DFT results

Task: estimate the r2SCAN result for LaMn$_{2}$Ir$_{2}$As$_{12}$ (space group C2/m).
Answer: magnetic moment 0.06 μ_B/atom

Q: What does PBE+D3(BJ) give for NbWS2Se2 (space group P3m1)?
A: The lattice constant a is 3.287 Å and the c lattice constant is 12.35 Å.

Task: estimate the LDA result for the P$_{\mathrm{Sn}}$ defect in SnSi$_{3}$C$_{4}$ (space group P$\bar{4}$3m) (1 of 4 replaced) (remark: doubtful).
Answer: total spin magnetic moment of the cell 0.003 μB and largest atomic spin magnetic moment 0.000 μB

Task: estimate the PBEsol result for the (0001) surface of WCoAl (space group P3112) (4.3 Å film).
Answer: calculated energy gap 0.00 eV

Q: What does r2SCAN give for the Co$_{\mathrm{Ir}}$ defect in Ir$_{2}$Se$_{3}$ (space group Pbcn) (with 6.25% cobalt)?
A: The lattice constant a is 8.950 Å, the lattice parameter b is 6.334 Å, the c lattice constant is 6.473 Å, the mean distance between the dopant and its 6 nearest neighbours is 2.451 Å and the volumetric strain based on volume per atom is -0.649 %.

Task: estimate the r2SCAN result for Sb substituting for Ge in YAl2Ge2 (space group P-3m1) (1 in 12).
Answer: substitution energy 0.81 eV

Task: estimate the r2SCAN result for the Vac$_{\mathrm{Mo}}$ (q = 0) defect in NbMoAl$_{10}$ (space group R$\bar{3}$) (48-atom supercell, referenced to the pure elements).
Answer: defect formation energy 3.24 eV

Q: What does PBEsol give for a (110)-oriented surface of B2 ScRu (6.8 Å slab)?
A: The workfunction is 3.85 eV.

Task: estimate the PBEsol result for a sheet of WMoTe$_{4}$ (space group Pmma) (1L nanosheet).
Answer: ionization energy 4.84 eV

Task: estimate the PET-OMat-S (machine-learned potential) result for a (100)-oriented surface of murashkoite (FeP) (10.2 Å slab) (remark: not the ground state).
Answer: surface energy 2.31 J/m^2

Task: estimate the PBEsol result for YSc2AlN4 (space group C2/m) (remark: doubtful: it includes the strain energy of another functional's geometry).
Answer: ΔE$_{f}$ -1.69 eV/atom

Task: estimate the MACE-MPA-0+D3(BJ) (machine-learned potential) result for LaLuY$_{2}$O$_{6}$ (space group Cm).
Answer: atomic volume 14.0 Å^3/atom